Within r²SCAN, LaCu3Si (Cmcm) is found to have a resistivity times mean free path along worst axis of 21.4 ×10⁻¹⁶ Ω m².

InNiLa (P-62m) was studied in r²SCAN, where its reflectance (450 nm) equals 56 %, its reflectance (550 nm) equals 52 %, its reflectance (633 nm) equals 58 % and its reflectance (650 nm) equals 59 %.

Within r2SCAN+rVV10, C14H9Cl2N (P-1) is found to have a nearest neighbours (C–H) of 1.08 Å, a nearest neighbours (C–N) of 1.30 Å, a nearest neighbours (C–C) of 1.36 Å and a nearest neighbours (C–Cl) of 1.75 Å.

Within r2SCAN+U+rVV10, K2CoCl4 (P21/c) is found to have a field gradient Vzz (Co) of 0.75 ×10²¹ V/m², a field gradient's asymmetry (Co) of 0.67, a quadrupole coupling size (Co) of 7.59 MHz and a highest NQR line (Co) of 1.55 MHz.